## amorphous InGaZnO4 (cooled at 270 K/ps), 24 In atoms, defect-free, quenched sample 6
LAK on r²SCAN geometries results
remark: such values missed their lab check, which had only other elements; a learned potential made the glass
mean size of the quadrupole coupling C_Q of ¹¹⁵In (over all): 224 MHz
mean size of the quadrupole coupling C_Q of ¹¹⁵In (over the 10 bonded to 5 O): 259 MHz
mean size of the quadrupole coupling C_Q of ¹¹⁵In (over the 13 bonded to 6 O): 198 MHz